DFT results

HISS run on O-deficient site (V_O) with 2 H added, close to the a-HfO2/a-In3GaZn2O8 interface, 2.9 Å into the amorphous In3GaZn2O8 from interface 1 (remark: one site in one model; not checked against measurements) finished: total energy gain from adding 2 free H atoms, with the Fermi level at the bottom of the conduction band of amorphous In3GaZn2O8 = 5.22 eV
HSE run on a regular C-C bond with added 2 H near the interface of SiO2 on the polar faces of 4H-SiC (model 4), 1.1 Å into the 4H-SiC from interface 1, the Si face, (0001), of 4H-SiC against SiO2 (remark: one site in one model; not checked against measurements) finished: passivation energy gain relative to 2 free H atoms (positive = bound), for charge -1 both with and without the added atoms = 4.42 eV, passivation energy gain relative to 2 free H atoms (positive = bound), for charge -2 both with and without the added atoms = 5.51 eV
r²SCAN run on O-deficient site (V_O) with 2 H added, close to the a-Al2O3/a-InGaZnO4 interface, 2.5 Å into the amorphous InGaZnO4 from interface 2 (remark: one site in one model; a nearby site is lower; a lower state of another sort isn't counted; a lower structure may be missing; the passivant doesn't stay bonded at the defect; includes a wider rearrangement of the stack; an unsure charge correction; not checked against measurements) finished: total energy gain from adding 2 free H atoms, with the Fermi level at the top of the valence band of amorphous InGaZnO4 = 8.82 eV, Eb relative to 2 free H atoms (positive if bound), EF at midgap of a-InGaZnO4 = 7.31 eV
r²SCAN run on near-interfacial (V_O + 2 H) defect in the a-Al2O3/bixbyite In2O3(001) heterostructure, 1.9 Å into the amorphous Al2O3 from interface 1 (remark: one site in one model; includes a wider rearrangement of the stack; a lower structure may be missing; not checked against measurements) finished: passivation energy gain relative to 2 free H atoms (positive = bound), for charge +2 both with and without the added atoms = 4.15 eV
HSE run on O vacancy with added 2 H near the interface of HfO2 on Si(001), 0.3 Å into the amorphous HfO2 from interface 1, the upper (001) face of Si against HfO2 (remark: one site in one model; a lower structure may be missing; the passivant doesn't stay bonded at the defect; its depth differs with its charge; not checked against measurements) finished: passivation energy gain relative to 2 free H atoms (positive = bound), for charge +2 both with and without the added atoms = 6.55 eV
r²SCAN run on O-deficient site (V_O) with 2 H added, close to the a-Al2O3/a-InGa3Zn2O8 interface, 5.2 Å into the amorphous Al2O3 from interface 1 (remark: one site in one model; not checked against measurements) finished: passivation energy gain relative to 2 free H atoms (positive = bound), for charge +1 both with and without the added atoms = 3.97 eV, passivation energy gain relative to 2 free H atoms (positive = bound), for charge 0 both with and without the added atoms = 5.56 eV
HISS run on O-deficient site (V_O) with 2 H added, close to the a-HfO2/a-InGaZn4O7 interface, 1.8 Å into the amorphous InGaZn4O7 from interface 1 (remark: one site in one model; a lower structure may be missing; the passivant doesn't stay bonded at the defect; not checked against measurements) finished: total energy gain from adding 2 free H atoms, with the Fermi level at the top of the valence band of amorphous InGaZn4O7 = 11.76 eV, Eb relative to 2 free H atoms (positive if bound), EF at midgap of a-InGaZn4O7 = 8.36 eV, total energy gain from adding 2 free H atoms, with the Fermi level at the bottom of the conduction band of amorphous InGaZn4O7 = 4.97 eV
HISS run on an O vacancy with added 2 H near the interface of amorphous HfO2 on monolayer WSe2, 2.0 Å into the amorphous HfO2 from interface 1 (remark: one site in one model; not checked against measurements) finished: passivation energy gain relative to 2 free H atoms (positive = bound), for charge +1 both with and without the added atoms = 4.52 eV, passivation energy gain relative to 2 free H atoms (positive = bound), for charge 0 both with and without the added atoms = 6.46 eV
HSE run on an O vacancy with added 2 H near the interface of amorphous Al2O3 on amorphous InGaZn4O7, 1.9 Å into the amorphous Al2O3 from interface 1 (remark: one site in one model; a lower structure may be missing; the passivant doesn't stay bonded at the defect; its depth differs with its charge; not checked against measurements) finished: total energy gain from adding 2 free H atoms, with the Fermi level at the top of the valence band of amorphous InGaZn4O7 = 9.09 eV, Eb relative to 2 free H atoms (positive if bound), EF at midgap of a-InGaZn4O7 = 6.62 eV
HSE run on O-deficient site (V_O) with 2 H added, close to the a-Al2O3/a-In3GaZn2O8 interface, 6.7 Å into the amorphous In3GaZn2O8 from interface 2 (remark: one site in one model; the defect moves or rebonds away from this site; a lower structure may be missing; the passivant doesn't stay bonded at the defect; an unsure charge correction; not checked against measurements) finished: total energy gain from adding 2 free H atoms, with the Fermi level at the top of the valence band of amorphous In3GaZn2O8 = 9.63 eV, Eb relative to 2 free H atoms (positive if bound), EF at midgap of a-In3GaZn2O8 = 7.36 eV, total energy gain from adding 2 free H atoms, with the Fermi level at the bottom of the conduction band of amorphous In3GaZn2O8 = 5.10 eV
HSE run on a Si vacancy with added 2 H near the interface of SiO2 on Si(001) (model 3), 3.4 Å into the Si from interface 1 (remark: one site in one model; a nearby site is lower; a lower state of another sort isn't counted; includes a wider rearrangement of the stack; not checked against measurements) finished: passivation energy gain relative to 2 free H atoms (positive = bound), for charge 0 both with and without the added atoms = 5.81 eV, binding energy (positive if bound) relative to 2 free H atoms (Fermi level at the VBM of Si) = 5.82 eV, binding energy (positive if bound) relative to 2 free H atoms (Fermi level at mid-gap of Si) = 5.81 eV
HISS run on O-deficient site (V_O) with 2 H added, close to the a-SiO2/a-InGaZnO4 interface, 0.7 Å into the amorphous InGaZnO4 from interface 2 (remark: one site in one model; a lower structure may be missing; not checked against measurements) finished: passivation energy gain relative to 2 free H atoms (positive = bound), for charge +2 both with and without the added atoms = 5.18 eV, total energy gain from adding 2 free H atoms, with the Fermi level at the bottom of the conduction band of amorphous InGaZnO4 = 5.18 eV